DFT results

## defect chalcopyrite Ga2Te4Zn [I-4]
at 0 K, r2SCAN+rVV10 results
maximum rij^S: 5.71 pm/V
maximum clamped electro-optic figure of merit n³r: 156.5 pm/V
clamped n³r/ε in the optimal direction (ε parallel to the applied field): 13.48 pm/V

## B3Ca3LaO9 [Ama2]
at 0 K, PBEsol results
maximum rij^S: 3.91 pm/V
maximum clamped electro-optic figure of merit n³r: 22.1 pm/V
largest clamped electro-optic figure of merit n³r/ε with ε along the field: 1.38 pm/V